DFT results

r2SCAN gives BaTeO3 (barium tellurite) (space group P-1) a larger of the average electron and hole effective masses of 1.77 m₀ and a heavier-to-lighter carrier mean effective mass ratio of 1.17.
r2SCAN predicts that AgHg2AsO4 (space group Pbam) has a larger of the average electron and hole effective masses of 0.84 m₀.